compound, case, method, remark, result
Ge(111) surface with each topmost Ge atom bonded to one H atom, "etch step (*Ge)SiCl3 + HF(g) + H2O(g) → *GeH + H2O(g) + SiCl3F(g) (HF breaking the last Si-Ge back bond, with H2O as the proton's relay), in-plane cell area of 1.25 nm²", RPBE//r2SCAN+rVV10, r2SCAN+rVV10 missed its lab check on barriers, "forward barrier from the adsorbed state 1.70 eV; barrier height relative to the separated reactants 1.45 eV; Ea,rev (from adsorbed products) 2.50 eV"
α-cristobalite SiO₂(101) with a single-silanol surface concentration of 4.9 × 10¹⁴ cm⁻², "reaction Mg-O-H* + SiCl4 → Mg-O-SiCl3* + HCl (next cycle's ligand exchange; following O-H* + MgCp2 → O-Mg(C5H5)* + CpH and then O-Mg(C5H5)* + H2O → O-Mg(OH)* + CpH; the grafted Mg is bonded to two O and one OH of the surface), simulation cell of area 1.63 nm²", RPBE//r2SCAN+rVV10, r2SCAN+rVV10 missed its lab check on barriers; a higher saddle may lie on the way; the starting surface has a lower form, "activation barrier from an intermediate 0.18 eV; ETS relative to the separated reactants -0.24 eV; reverse energy barrier, maximum climb from a local minimum to a saddle point 0.30 eV; largest energy rise from any state to any later state along the reaction coordinate, including product desorption 0.18 eV"
otherwise H-covered Si(110), "reaction C2H2(g) → C2H2* (addition to dangling bonds; one C atom bonds to each site) at two top atoms that face each other across a trough (bare Ge and bare Ge), 1.25 nm² cell", RPBE//r2SCAN+rVV10, r2SCAN+rVV10 missed its lab check on barriers; a lower path may exist, "Ea (relative to the adsorbed state) 0.17 eV; transition state energy with respect to the isolated reactants 0.27 eV; activation energy of the reverse reaction 1.73 eV; overall barrier height, largest energy difference between any state and a later, higher one 0.27 eV"
borosilicate glass (BSG) with 4 B atoms per 15 Si atoms (Si₃₀B₈O₇₂ cell), "reaction Si-O + NH3 → Si-NH2 + H-O of one molecule with one Si-O bond, bond with the minimum transition-state energy among those sampled", r2SCAN+rVV10, "barely checked against measurements; the glass is a bond-switching model; probably about 0.2 eV too low, to judge by coupled cluster on molecules", E_act with respect to the molecule's most favorable state next to the bond 0.58 eV
β-Si3N4(0001) with 6.0 OH and 6.0 NH per nm², "etch step (*N)2(*NH)Si(OH) + H2O(g) + H2O(g) → (*N)(*NH)Si(OH)2 + *NH + H2O(g) (H2O breaking the Si-N back bond (to *N), with a second H2O as the proton's relay), 1.50 nm² cell", HSE06-D3(BJ)//r2SCAN+rVV10 with a CCSD(T) cluster correction, "r2SCAN+rVV10 missed its lab check on barriers; the surface is metastable, as it has a lower form", forward barrier from the adsorbed state 2.33 eV; barrier height relative to the separated reactants 1.26 eV; reverse energy barrier ΔE‡ relative to an intermediate 1.20 eV
"hydroxylated monoclinic HfO₂(001), with 7.6 bridging OH per nm²", "reaction O-Zr(NMe2)3* + H2O → O-Zr(NMe2)2(OH)* + HNMe2 (co-reactant's ligand exchange; following O-H* + Zr(NMe2)4 → O-Zr(NMe2)3* + HNMe2; the grafted Zr is bonded to two O and one OH of the surface), simulation cell of area 1.06 nm²", HSE06-D3(BJ)//r2SCAN+rVV10, r2SCAN+rVV10 missed its lab check on barriers; a higher saddle may lie on the way; a lower path may exist; the barrier may be largely the molecule's release from another site, "forward barrier from the adsorbed state 0.67 eV; ETS relative to the separated reactants -0.24 eV; activation barrier for the reverse reaction, starting from the adsorbed products 1.17 eV"
H-terminated Si(100)-(2×1) with one H per dimer atom, "reaction Si-H* + In(acac)3 → Si-In(acac)2* + Hacac (ligand exchange on a hydrogen-ended surface), simulation cell of area 1.18 nm²", r2SCAN+rVV10, not checked against measurements; crowded by its periodic images, "forward barrier from the adsorbed state 1.68 eV; ETS relative to the separated reactants 0.90 eV; activation barrier for the reverse reaction, starting from the adsorbed products 1.52 eV; largest energy rise from any state to any later state along the reaction coordinate, including product desorption 1.68 eV"